DFT results

1. Ca$_{2}$Rh$_{3}$Sn$_{5}$ in Cmc2$_{1}$: DFT (r2SCAN) average volume per atom 21.3 Å³ per atom
2. Fe$_{2}$Ir$_{3}$ in R$\bar{3}$m: DFT (r2SCAN) average volume per atom 13.5 Å³ per atom